DFT results

KLiAgVTe₄ (space group No. 82) was studied in hybrid DFT (HSE06), where its calculated band-gap energy equals 0.7 eV.